| compound | symmetry | method | result |
|---|---|---|---|
| Ca4Al6WO16 | I-4 | r²SCAN with spin–orbit coupling | VB spin splitting 0.00 meV; conduction-band spin splitting 0.00 meV |
| Sr2MgAsP | Cmc21 | r²SCAN+rVV10 | conduction-band effective mass 0.40 m_0 |
| VMoRh | P4/nmm | r2SCAN | bulk modulus B_0 236 GPa |
| Cr4GaGeN2 | P-6m2 | r2SCAN | plasma energy 1.98 eV; square root of the mean-square Fermi velocity 1.83 ×10⁵ m/s; ρ_0λ product 25.0 ×10⁻¹⁶ Ω m²; lowest Drude plasma frequency 1.25 eV; plasma frequency along the direction where it is highest 2.26 eV; best-axis ρλ 19.3 ×10⁻¹⁶ Ω m² |
| ScCo2Ga3 | Cmcm | r2SCAN | C11 198 GPa; C12 77.4 GPa; C13 56.4 GPa; C22 202 GPa; C23 71.1 GPa; C33 224 GPa |
| CrSbTe3 | Pnma | r²SCAN+rVV10 | principal EFG component V_zz at the Cr site -1.23 ×10²¹ V/m²; electric field gradient asymmetry η at the chromium nucleus 0.84; modulus of the chromium nuclear quadrupole coupling e²Qq/h 4.45 MHz; max. NQR freq. (Cr) 2.47 MHz; principal EFG component V_zz at the Sb site -14.5 ×10²¹ V/m²; electric field gradient asymmetry η at the antimony nucleus 0.29 |
| Rb3KTl2Cl6 | C2/m | r²SCAN+rVV10 | formation energy relative to the convex hull 17 meV atom⁻¹; energy of cohesion 3.24 eV atom⁻¹; crystal density 3.81 g/cm³; formation energy per atom including spin-orbit coupling -1.880 eV atom⁻¹ |
| Cs2CdZn3F12 | R-3m | r2SCAN | principal EFG component V_zz at the Zn site -0.60 ×10²¹ V/m²; electric field gradient asymmetry η at the zinc nucleus 0.09; modulus of the zinc nuclear quadrupole coupling e²Qq/h 1.77 MHz; max. NQR freq. (Zn) 0.529 MHz |